formula	symmetry	case	method	nearest-neighbor distance of S at the dislocation core [Å]	Löwdin atomic charge of S at the dislocation core [e]	distance of the lowest-energy site from the dislocation core centre [Å]	excess Voronoi volume of the lowest-energy site, evaluated in the undecorated dislocation core [%]
tungsten	Im$\bar{3}$m	interstitial sulfur atom at a ⟨100⟩-type edge dislocation, ⟨100⟩(011) slip system, dislocation line along ⟨011⟩, one defect every 8.9 Å along the dislocation	GGA-PBEsol	2.45	0.02	1.1	10.9